Computed values

* the gas-phase dissociative electron attachment e⁻ + ZrCl3(NCO) → ZrCl2(NCO)⁻ + Cl: PBE0-D3(BJ)//ωB97X-D3(BJ) (remark: not checked against measurements; a ground state's spin is unsure) minimum energy thermochemically required for the reaction at 0 K 3.58 eV
* gas-phase DI process e⁻ + As(NH2)2 → 2e⁻ + As(NH2)⁺ + NH2: B2GP-PLYP-D3(BJ)//ωB97X-D3(BJ) (remark: not checked against measurements) minimum energy thermochemically required for the reaction at 0 K 10.24 eV
* gas-phase dissociative ionization e⁻ + GaH2Et → GaHEt + H⁺ + 2 e⁻: ωB97M-V//ωB97X-D3(BJ) (remark: not checked against measurements) minimum energy thermochemically required for the reaction at 0 K 16.85 eV
* the gas-phase dissociative electron attachment e⁻ + MoSF3 → MoF3⁻ + S: r2SCAN-D4//ωB97X-D3(BJ) (remark: not checked against measurements; a ground state's spin is unsure) minimum energy thermochemically required for the reaction at 0 K 3.04 eV
* gas-phase dissociative ionization e⁻ + Nb(vinyl)Cl4 → NbCl4⁺ + C2H3 + 2 e⁻: r2SCAN-D4//ωB97X-D3(BJ) (remark: not checked against measurements) minimum energy thermochemically required for the reaction at 0 K 9.59 eV
* gas-phase ion-pair formation e⁻ + Mo(NtBu)Me → MoMe⁻ + NtBu⁺ (rearranged) + e⁻: PBE0-D3(BJ)//ωB97X-D3(BJ) (remark: not checked against measurements) minimum energy thermochemically required for the reaction at 0 K 9.58 eV
* electron-induced dipolar dissociation of gaseous InCl(NH2) into Cl⁻ and In(NH2)⁺: r2SCAN-D4//ωB97X-D3(BJ) (remark: not checked against measurements) minimum energy thermochemically required for the reaction at 0 K 6.76 eV
* gas-phase DEA channel SiF2(NCO) + e⁻ → SiF2⁻ + NCO: CCSD(T)//ωB97X-D3(BJ) (remark: not checked against measurements) minimum energy thermochemically required for the reaction at 0 K 2.71 eV
* the gas-phase dissociative ionization e⁻ + BH(OH)2 → B(OH)2⁺ + H + 2 e⁻: B2GP-PLYP-D3(BJ)//ωB97X-D3(BJ) (remark: not checked against measurements) minimum energy thermochemically required for the reaction at 0 K 11.19 eV
* gas-phase negative ion formation via e⁻ + NbCl2 → NbCl + Cl⁻: r2SCAN-D4//ωB97X-D3(BJ) (remark: not checked against measurements) minimum energy thermochemically required for the reaction at 0 K 1.42 eV
* the gas-phase ion-pair formation e⁻ + B2(OH)4 → B(OH)2⁺ + B(OH)2⁻ + e⁻, parent molecule: tetrahydroxydiboron: B2GP-PLYP-D3(BJ)//ωB97X-D3(BJ) (remark: not checked against measurements) minimum energy thermochemically required for the reaction at 0 K 10.65 eV
* gas-phase dissociative ionization e⁻ + tBu-amd → (CH3)3CNCNC(CH3)3 + CH3⁺ + 2 e⁻, parent molecule: the neutral radical of the N,N'-di-tert-butylacetamidinato ligand: PBE0-D3(BJ)//ωB97X-D3(BJ) (remark: not checked against measurements) minimum energy thermochemically required for the reaction at 0 K 10.67 eV
* ionizing electron–Ir(CO)(N2) collision producing Ir(CO) + N2⁺ + 2e in the gas phase: r2SCAN-D4//ωB97X-D3(BJ) (remark: not checked against measurements) minimum energy thermochemically required for the reaction at 0 K 16.86 eV
* gas-phase DI process e⁻ + CF3CHFCF3 → 2e⁻ + CF3CHF⁺ + CF3, parent molecule: 1,1,1,2,3,3,3-heptafluoropropane: B2GP-PLYP-D3(BJ)//ωB97X-D3(BJ) (remark: this method's mean absolute error is over its lab check's limit) minimum energy thermochemically required for the reaction at 0 K 13.48 eV
* the gas-phase dissociative electron attachment e⁻ + Co(acac) → Co + acac⁻, acac: acetylacetonato: r2SCAN-D4//ωB97X-D3(BJ) (remark: not checked against measurements) minimum energy thermochemically required for the reaction at 0 K 1.15 eV
* the gas-phase ion-pair formation e⁻ + WF2 → WF⁺ + F⁻ + e⁻: B2GP-PLYP-D3(BJ)//ωB97X-D3(BJ) (remark: not checked against measurements; a ground state's spin is unsure) minimum energy thermochemically required for the reaction at 0 K 11.12 eV